Calculated properties

Ag2In (Cmcm, orthorhombic) by HSE06 (remark: without LO-TO splitting) => highest zone-center phonon 154 cm⁻¹
WNbC2 (R3m) by PBEsol (remark: without LO-TO splitting) => highest zone-center phonon 727 cm⁻¹
ordered Hg0.4Zn0.6S (R3m, rhombohedral), +2% [11-20] uniaxial strain by SevenNet-l3i5 (machine-learned potential) (remark: without LO-TO splitting) => highest zone-center phonon 312 cm⁻¹
LaTeF (P63/mmc, hexagonal) by AM05 (remark: without LO-TO splitting) => highest zone-center phonon 249 cm⁻¹
Ca2CdO3 (Immm, orthorhombic) by PBEsol (remark: without LO-TO splitting) => highest zone-center phonon 722 cm⁻¹
VWAuPt (Pmmm, orthorhombic) by HSE12s (remark: without LO-TO splitting) => highest zone-center phonon 234 cm⁻¹
IrPt2Cu (Pmmm) by r2SCAN (remark: without LO-TO splitting) => highest zone-center phonon 196 cm⁻¹
tetragonal lead(II) oxide, (110) biaxial strain, ε = -1.5% by optB88-vdW (remark: without LO-TO splitting) => highest zone-center phonon 415 cm⁻¹
Sr6SiGeO2 (Imm2, orthorhombic), pressure: 1.5 GPa by PBEsol (remark: without LO-TO splitting) => highest zone-center phonon 361 cm⁻¹
Ge2BiGaTe5 (Cm, monoclinic) by PBEsol (remark: without LO-TO splitting) => highest zone-center phonon 192 cm⁻¹
ordered PtSe0.5S0.5 (Fmmm, orthorhombic), -2.25% [100] uniaxial strain by HSE06 (remark: without LO-TO splitting) => highest zone-center phonon 408 cm⁻¹
RaSrF2 (R-3m, rhombohedral) by PET-MAD-S 1.6 (machine-learned potential) (remark: without LO-TO splitting) => highest zone-center phonon 262 cm⁻¹
omega-iron by PBEsol (remark: doubtful; without LO-TO splitting) => highest zone-center phonon 352 cm⁻¹
CuGaCl4 (I-4, tetragonal), +2% (001) biaxial strain, out-of-plane dimension fixed by r2SCAN (remark: without LO-TO splitting) => highest zone-center phonon 356 cm⁻¹
Au3In (Pmmn, orthorhombic), (001) biaxial strain, ε = -0.75% by MACE-MPA-0 (machine-learned potential) (remark: without LO-TO splitting) => highest zone-center phonon 128 cm⁻¹
SrLaAuS3 (Cmcm, orthorhombic) by PBEsol (remark: without LO-TO splitting) => highest zone-center phonon 284 cm⁻¹
RbRhTe2 (R3m, rhombohedral) by PET-MAD-S 1.6+D3(BJ) (machine-learned potential) (remark: without LO-TO splitting) => highest zone-center phonon 200 cm⁻¹
LaNiPdAs2 (I-4m2), +0.5% biaxial strain in the (110) plane by HSE06 (remark: without LO-TO splitting) => highest zone-center phonon 229 cm⁻¹
Ca2Mg2AsS2Cl (Imm2, orthorhombic), fixed Ca2Mg2AsSe2Cl cell by PBEsol (remark: without LO-TO splitting) => highest zone-center phonon 275 cm⁻¹
In7P6Sb (R3m, rhombohedral) by GFN1-xTB (tight binding) (remark: without LO-TO splitting) => highest zone-center phonon 350 cm⁻¹
Ti5Ta (Cmmm, orthorhombic) by PET-OMat-S (machine-learned potential) (remark: without LO-TO splitting) => highest zone-center phonon 213 cm⁻¹
Ge2ScSbSe5 (R3m, rhombohedral) by rVV10 (remark: doubtful: differences from other cells or methods may come from unequal k-meshes, smearings or other settings; without LO-TO splitting) => highest zone-center phonon 250 cm⁻¹
Ta2MoWC2 (P3m1, trigonal) by PBEsol (remark: without LO-TO splitting) => highest zone-center phonon 681 cm⁻¹
CrB-type vanadium monoboride (Cmcm, orthorhombic), +2.4% (100) biaxial strain, out-of-plane dimension fixed by PET-OMAD-S (machine-learned potential) (remark: without LO-TO splitting) => highest zone-center phonon 712 cm⁻¹